{"compound": "A-type lanthanum oxide", "system": "Ge_La–N_O pair, charge +3, spin 1/2, on the O site with 4 La at a mean 2.39 Å, about C1 symmetry, nucleus: La with 7 O at 2.32 to 2.85 Å and 1 N at 2.86 Å, 2.86 Å from the atom with the most spin", "method": "HSE06", "remark": "the isotropic part lacks core polarization", "principal ¹³⁹La hyperfine value (smallest in size) [MHz]": -9.11, "principal ¹³⁹La hyperfine value (middle in size) [MHz]": -16.7, "principal ¹³⁹La hyperfine value (largest in size) [MHz]": -21.2}